Calculated properties

Crystal & Space group & Functional & Result & observed \\
\hline
GaPdSc$_{2}$ & P4/mmm & DFT (r2SCAN) & hyperbolic bandwidth 0.00 eV; mean imaginary dielectric constant ε₂ due to interband transitions at wavelengths of 800 to 2500 nm 19 & - \\
barium telluride (BaTe) & P6$_{3}$/mmc & r2SCAN+rVV10 shifted to the HSE06 gap & static refractive index n(0) 2.31; high-frequency relative permittivity 5.35; real part of the complex refractive index at 589 nm 2.51; static electronic birefringence 0.042; Δn(589 nm) 0.029; E$_{onset}$ (direct absorption, α = 1/μm) 2.80 eV & BaTe (Fm-3m): refractive index = 2.44 (at 589 nm); BaTe (rock-salt, Fm-3m): electronic permittivity = 5.66 \\
In$_{6}$Ba$_{5}$ & P$\bar{6}$m2 & DFT (r2SCAN) & bulk modulus 27 GPa & - \\
Nb$_{2}$TiBa$_{3}$O$_{9}$ & P$\bar{3}$m1 & r2SCAN+U & orbital-resolved DOS at E$_{F}$ for Ba 5d (eV⁻¹ per Ba atom) 0.036; orbital-resolved DOS at E$_{F}$ for Ti 3d (eV⁻¹ per Ti atom) 1.00; orbital-resolved DOS at E$_{F}$ for Nb 4d (eV⁻¹ per Nb atom) 0.90; orbital-resolved DOS at E$_{F}$ for O 2p (eV⁻¹ per O atom) 0.040 & - \\